| formula | system | theory | remark | stretched I-Si bond length in the TS geometry (bond breaking) [Å] | net QTAIM charge on the adsorbate in the transition state [e] | ZPE(TS) − ZPE(reactant state) [eV] |
|---|---|---|---|---|---|---|
| the reaction SiH2I2* → SiH2I* + I* on Si-terminated C54-TiSi2(111) precovered with 1.7 C6H6 per nm² | 1.82 nm² cell | rev-vdW-DF2 | the saddle has no imaginary mode on a rigid slab | 3.53 | -0.62 | 0.00 |